Mg3CdAs8 in C222 by B1WC (remark: doubtful: it includes the strain energy of another functional's geometry) -> mixing enthalpy with respect to I4122 CdAs2 and I4122 MgAs2 -1.150 meV per atom